Calculated properties

Formula	Symmetry	System	Theory	Remark	Substitution energy [eV]
Ag2 S4 Si1 Zn1	Pc, no. 7	Se$_{\mathrm{S}}$ (site 2 of 4), 1/16 substitution	r2SCAN+D3(BJ)	-	0.46
Nb1 S1	P3m1, no. 156	Mo$_{\mathrm{Nb}}$, 1/18 substitution	PET-OMAD-S (machine-learned potential)	-	1.26
sulphotsumoite (Bi$_3$Te$_2$S)	-	B$_{\mathrm{S}}$, 1/6 substitution	LDA	doubtful	4.52
C3 Nb2 Ta4	P3m1, no. 156	N$_{\mathrm{C}}$ (site 1 of 3), 1/12 substitution	r2SCAN+SOC	doubtful: it includes the strain energy of another functional's geometry	-0.74
scheelite-type ScVO$_4$	I4$_1$/a, no. 88	Ta$_{\mathrm{V}}$, 1/8 substitution	LDA	doubtful: it includes the strain energy of another functional's geometry	-1.56
Sc6PTe3Se2	C2/m	Mo substituting for Sc (site 2 of 2), 1 in 18	PBEsol	-	3.46
SnGe2STe2	P3m1	Pb substituting for Ge (next to 3 S and 3 Te), 1 in 8	r²SCAN	-	-0.82
Al1 Cd1 Cu1 Te3	Cm, no. 8	Pb$_{\mathrm{Cu}}$, 1/6 substitution	HSE06	doubtful: it includes the strain energy of another functional's geometry	2.02
C3 Ge4 Si7	P1, no. 1	Bi$_{\mathrm{Si}}$ (site 6 of 7), 1/14 substitution	PET-OMat-S (machine-learned potential)	-	1.88
As2 Ga4 N1 P1	Pmm2, no. 25	O$_{\mathrm{N}}$, 1/4 substitution	r²SCAN	-	-2.19
AgSe2NbO7	Cmcm	S substituting for Se, 1 in 8	MACE-MPA-0+D3(BJ) (machine-learned potential)	-	-0.92
Mo3 N5 Nb2	P$\bar{6}$m2, no. 187	C$_{\mathrm{N}}$ (site 3 of 3), 1/20 substitution	r2SCAN+SOC	doubtful: it includes the strain energy of another functional's geometry	-0.16
Ga1 In1 O4 Zn1	R3m, no. 160	Li$_{\mathrm{Ga}}$, 1/7 substitution	r2SCAN+rVV10	-	3.82
ordered GaP$_{0.75}$As$_{0.25}$	Pm, no. 6	S$_{\mathrm{P}}$ (site 5 of 6), 1/12 substitution	PBEsol	-	0.44
Ag1 I3 Tl2	R$\bar{3}$, no. 148	Br$_{\mathrm{I}}$ (1-fold site), 1/18 substitution	r²SCAN	-	-0.28
Bi2 La1 Pd1	C2/m, no. 12	Sn$_{\mathrm{Bi}}$ (4-fold site), 1/16 substitution	HSE06	doubtful: it includes the strain energy of another functional's geometry	-0.06
C11b MoGe$_2$	-	Si$_{\mathrm{Ge}}$, 1/18 substitution	r2SCAN+D3(BJ)	-	-0.45
Ga8 S1 Se4 Te3	P1, no. 1	As$_{\mathrm{Te}}$ (site 1 of 3), 1/6 substitution	LDA	doubtful: it includes the strain energy of another functional's geometry	0.65
C3 N6 Y2	P$\bar{1}$, no. 2	Ir$_{\mathrm{Y}}$, 1/6 substitution	SG4	-	8.31
tetragonal perovskite SrHfO$_3$	-	Lu$_{\mathrm{Sr}}$, 1/6 substitution	SCAN+rVV10	doubtful: it includes the strain energy of another functional's geometry	2.69
Ag1 C1 K1 O3	Ibca, no. 73	S$_{\mathrm{O}}$ (4-fold site), 1/12 substitution	PBEsol	-	2.30
As1 Ca1 Se3	P1, no. 1	S$_{\mathrm{As}}$ (site 1 of 2), 1/6 substitution	HSE06	doubtful: it includes the strain energy of another functional's geometry	1.44
As5 Ga7 Sb2	Cm, no. 8	S$_{\mathrm{Sb}}$ (site 1 of 2), 1/6 substitution	SG4	doubtful	-0.48
Mg1 S1 Se1 Zn1	Cm, no. 8	Cu$_{\mathrm{Zn}}$ (next to 1 S and 3 Se), 1/8 substitution	PBEsol	doubtful	1.73
TaNbCo3Cu	R3m	W substituting for Ta, 1 in 4	PET-OMat-S (machine-learned potential)	-	0.73
Au1 Ba2 Pd4 Sn3	C222, no. 21	Sb$_{\mathrm{Sn}}$ (5-fold site), 1/9 substitution	PBEsol	-	-0.34
Bi1 Na3	P$\bar{3}$c1, no. 165	Ge$_{\mathrm{Bi}}$, 1/6 substitution	r2SCAN+D3(BJ)-ATM	-	2.07
benitoite-type BaSi$_4$O$_9$	-	Ga$_{\mathrm{Si}}$ (6-fold site), 1/8 substitution	LDA	-	5.14
Br1 I1 K1 Rb1	P4/mmm, no. 123	Te$_{\mathrm{I}}$, 1/8 substitution	PBEsol	-	2.88
CsNaCuP	P21/m	Si substituting for P, 1 in 8	r²SCAN	-	2.19
CaPtAs	Pmc21	Sc substituting for Ca (next to 4 As and 6 Pt), 1 in 8	r²SCAN	-	0.19
Ba4Rh2Ag	I-42d	In substituting for Ag, 1 in 4	r2SCAN+SOC	doubtful	0.12